First-principles data

- monoclinic In₂BAlN₄ (No. 6): PET-OMAD-S (machine-learned potential) enthalpy of formation -0.29 eV atom⁻¹
- orthorhombic Al-Cu compound AlCu₃ (No. 25): RPBE (remark: doubtful: it includes the strain energy of another functional's geometry) enthalpy of formation -0.11 eV atom⁻¹; vs lab value: AlCu3 (phase not stated): formation enthalpy = -0.182 eV/atom (298 K)
- orthorhombic InAgSSe (No. 24): DFT (PBE) enthalpy of formation -0.43 eV atom⁻¹
- rhombohedral Ga₃Al₂N₃Sb₂ (No. 160): DFT-LDA enthalpy of formation -0.34 eV atom⁻¹
- tetragonal Mn-Fe-Ni compound MnFeNi₆ (No. 123): BLYP (remark: doubtful: it includes the strain energy of another functional's geometry) enthalpy of formation -0.12 eV atom⁻¹
- tetragonal Mn-Ni-Au compound Mn₂NiAu (No. 123): DFT-LDA enthalpy of formation 0.28 eV atom⁻¹
- Ti3Se2O4 (C2): DFT (PBE) enthalpy of formation -2.28 eV atom⁻¹
- hexagonal Co₆VGe₃Si₃ (No. 183): DFT (PBE) (remark: doubtful: it includes the strain energy of another functional's geometry) enthalpy of formation -0.28 eV atom⁻¹
- VCr2Sn (Ama2): MACE-MPA-0 (machine-learned potential) enthalpy of formation 0.18 eV atom⁻¹
- monoclinic Ti₂FeS₂Se₂ (No. 12): PW91 (remark: doubtful: it includes the strain energy of another functional's geometry) enthalpy of formation -1.02 eV atom⁻¹
- rhombohedral Pt-Zn-Al compound Pt₃Zn₃Al₂ (No. 160): RPBE enthalpy of formation -0.48 eV atom⁻¹
- Ge3Si3N8 (C2): DFT-LDA (remark: doubtful: it includes the strain energy of another functional's geometry) enthalpy of formation -0.96 eV atom⁻¹
- orthorhombic indium gallium aluminum antimonide In₂Ga₃AlSb₆ (No. 25): DFT (PBEsol) enthalpy of formation -0.09 eV atom⁻¹
- tetragonal zirconium titanium cobalt phosphide ZrTiCo₂P₂ (No. 115): r2SCAN+rVV10 enthalpy of formation -1.01 eV atom⁻¹
- tetragonal strontium lead titanium oxide SrPbTi₂O₆ (No. 123): r2SCAN meta-GGA (remark: doubtful: it includes the strain energy of another functional's geometry) enthalpy of formation -3.03 eV atom⁻¹
- Pd2GeIn (C222): LAK (remark: doubtful: it includes the strain energy of another functional's geometry) enthalpy of formation -0.11 eV atom⁻¹